formula, space group, system, theory, result
Nb6Mn6ZnGaSi4, P3, (11-20) facet, r2SCAN, surface energy σ 2.4 J m-2
Cu4ZnMn2O8Te, C2/m, -, r²SCAN+U, V/N 13 Å³ per atom